DFT results

Crystal & Space group & Case & Theory & Remark & Result \\
\hline
Ag2AuIn & P4/mmm & on the lattice of Pd2AuIn & HISS & - & calculated band gap E$_g$ 0.0 eV \\
hexagonal InPd & P6$_3$/mmc, No. 194 & - & r2SCAN & - & average volume per atom 20 Å^3/atom \\
Sc2NiAl & P4/mmm & - & PBEsol & without LO-TO splitting & ω$_{max}$(Γ) 284 cm^-1 \\
cubic PbCoFe$_2$ & F-43m, No. 216 & - & revTPSS & - & density of electronic states g(E) within roughly 0.2 eV on either side of the Fermi level 0.804 states/eV per atom; average v$_F$ 3.113 10⁵ m/s; DOS spin polarization near E$_F$ -43.44 %; maximum local spin moment 2.735 μB \\
tetragonal AlB$_4$N$_5$ & I-4m2, No. 119 & uniaxial [110] strain of +2%, laterally clamped & HSE06 & - & calculated band gap E$_g$ 4.6 eV \\
SrLa2Se4 & Fd-3m & - & PBEsol & - & average volume per atom 35 Å^3/atom \\
c-BP & - & under +1.5% shear between [001] and [110] & GFN1-xTB (tight binding) & - & energy relative to the unstrained structure 1.330 meV atom⁻¹; tangential stress 2.384 GPa \\
Hg4CdSSe4 & Imm2 & - & PET-OMAD-S (machine-learned potential) & - & average volume per atom 28 Å^3/atom \\
NbPd & Pmma & - & PBEsol & - & calculated band gap E$_g$ 0.0 eV \\
B7N4P3 & I-4m2 & - & r2SCAN & without LO-TO splitting & ω$_{max}$(Γ) 1075 cm^-1 \\
rhombohedral Al$_4$CdP$_4$Se & R3m, No. 160 & - & PBEsol & - & Δn (n$_e$ − n$_o$) 0.070 \\
VPd & Pmma & +0.75% uniaxial strain along [100] & HSE12 & - & lowest q = 0 optical phonon frequency ν$_{opt}$ (minus sign if imaginary) -347.2 cm^-1 \\
TaNi & P4/mmm & on the lattice of TaPt & r2SCAN & - & lowest q = 0 optical phonon frequency ν$_{opt}$ (minus sign if imaginary) 124.4 cm^-1 \\
tetragonal AgLaOSe & P4/nmm, No. 129 & +2% [001] uniaxial strain & vdW-DF2 & without LO-TO splitting & ω$_{max}$(Γ) 407 cm^-1 \\
monoclinic Fe$_6$La$_3$SiGe$_2$ & C2/m, No. 12 & - & r2SCAN & - & net magnetization 1.0 μB per atom \\
In3PSb2 & I-4m2 & - & M06-SX & - & calculated band gap E$_g$ 0.4 eV \\